We ran r2SCAN-L on YP<sub>2</sub> (P6/mmm) and found that its ΔE<sub>f</sub> is -0.7 eV per atom. When Mo<sub>3</sub>Zr<sub>2</sub>N<sub>5</sub> (P-6m2) is calculated with optB88-vdW (remark: doubtful: it includes the strain energy of another functional's geometry), the ΔE<sub>f</sub> is -0.9 eV per atom. When BaSr3Ag4Se6 (Cm) is calculated with r2SCAN+D3(BJ)-ATM (remark: doubtful: it includes the strain energy of another functional's geometry), the ΔE<sub>f</sub> is -1.4 eV per atom. We ran RPA@PBEsol on RhCoP (F-43m) (remark: doubtful: it includes the strain energy of another functional's geometry) and found that its ΔE<sub>f</sub> is -0.5 eV per atom. When Hf2TiRu3Al6 (Imm2) is calculated with r²SCAN, the ΔE<sub>f</sub> is -0.6 eV per atom. When Al<sub>2</sub>Ru<sub>5</sub>Ta<sub>2</sub>Ti (P4/mmm) is calculated with MACE-MPA-0 (machine-learned potential), the ΔE<sub>f</sub> is -0.6 eV per atom. When Al<sub>4</sub>GaSb<sub>2</sub>As<sub>3</sub> (R3m) is calculated with GGA-PBEsol, the ΔE<sub>f</sub> is -0.3 eV per atom. When SiF3 (Fm-3m) is calculated with HSE (remark: doubtful: it includes the strain energy of another functional's geometry), the ΔE<sub>f</sub> is -2.7 eV per atom. We ran HSE on TlCdInCl6 (P312) and found that its ΔE<sub>f</sub> is -1.2 eV per atom. When BiRb<sub>3</sub>Se<sub>4</sub> (I-43m) is calculated with HSE, the ΔE<sub>f</sub> is -0.9 eV per atom. We ran GGA-PBEsol on Cs<sub>3</sub>PS<sub>4</sub> (I-43m) and found that its ΔE<sub>f</sub> is -1.0 eV per atom. When RuPtNi2Ge2 (P4mm) is calculated with GGA-PBEsol, the ΔE<sub>f</sub> is -0.3 eV per atom. When AlPtCa (P-62m) is calculated with vdW-DF3-opt1, the ΔE<sub>f</sub> is -1.0 eV per atom. When MgCaSrS<sub>3</sub> (C2/c) is calculated with r²SCAN, the ΔE<sub>f</sub> is -2.1 eV per atom. We ran r2SCAN+rVV10 on Pd<sub>2</sub>NbCd (P4/mmm) and found that its ΔE<sub>f</sub> is -0.4 eV per atom. We ran r2SCAN+rVV10 on barium aluminum niobate (P4/mmm) and found that its ΔE<sub>f</sub> is -3.2 eV per atom. We ran LDA on GaTa<sub>2</sub>B (P6<sub>3</sub>/mmc) and found that its ΔE<sub>f</sub> is -0.5 eV per atom. We ran MS-PBEl on AlIn<sub>3</sub>P<sub>3</sub>As (Cm) (remark: doubtful: it includes the strain energy of another functional's geometry) and found that its ΔE<sub>f</sub> is -0.3 eV per atom. When CdBaS<sub>2</sub> (R-3m) is calculated with GGA-PBEsol, the ΔE<sub>f</sub> is -1.2 eV per atom. When Ni<sub>2</sub>LaBaAs<sub>2</sub> (P-3m1) is calculated with SevenNet-l3i5 (machine-learned potential), the ΔE<sub>f</sub> is -0.9 eV per atom. When ZnHg<sub>2</sub>SeTe<sub>2</sub> (I-4m2) is calculated with r²SCAN, the ΔE<sub>f</sub> is -0.3 eV per atom. When Ni<sub>2</sub>LaSi (R-3m) is calculated with r²SCAN, the ΔE<sub>f</sub> is -0.7 eV per atom. We ran r²SCAN on Hf<sub>2</sub>As<sub>3</sub>S (P4mm) and found that its ΔE<sub>f</sub> is -1.0 eV per atom. We ran GGA-PBEsol on Hg3SnSeTe3 (P4/mmm) and found that its ΔE<sub>f</sub> is -0.1 eV per atom. We ran r²SCAN on Al<sub>6</sub>TiSc (P4/mmm) and found that its ΔE<sub>f</sub> is -0.5 eV per atom. When RbCl<sub>2</sub> (I4/mmm) is calculated with r2SCAN+D3(BJ)-ATM+SOC, the ΔE<sub>f</sub> is -1.6 eV per atom. When InSc<sub>2</sub>CdN (P4/mmm) is calculated with HSE, the ΔE<sub>f</sub> is -0.7 eV per atom. We ran HSE on Mg2In3 (R-3m) and found that its ΔE<sub>f</sub> is -0.1 eV per atom. When VKBr<sub>5</sub>Cl (Imm2) is calculated with GGA-PBEsol, the ΔE<sub>f</sub> is -1.1 eV per atom. When HgCd2STe2 (C2) is calculated with r²SCAN, the ΔE<sub>f</sub> is -0.4 eV per atom. We ran HSE on TiHf<sub>3</sub>C<sub>2</sub>Ge<sub>2</sub> (P3m1) and found that its ΔE<sub>f</sub> is -0.9 eV per atom. We ran LDA on Al<sub>2</sub>SSe<sub>2</sub> (Cm) (remark: doubtful: it includes the strain energy of another functional's geometry) and found that its ΔE<sub>f</sub> is -0.9 eV per atom.